## Pu2Pt(001) surface (#62), film 18.4 angstroms in thickness
PBEsol results
workfunction: 3.10 eV

## Sc2MoSi2(100) surface (#127), film 6.7 angstroms in thickness
LDA results
workfunction: 3.90 eV

## Co3NiSiGe (Pmn21), (100) surface, 5.5 Å film
SOGGA results
workfunction: 4.86 eV

## Mo2ReS4Se2 (#8), two-dimensional (2D) nanosheet, 2-layer slab
optB88-vdW results
workfunction: 4.25 eV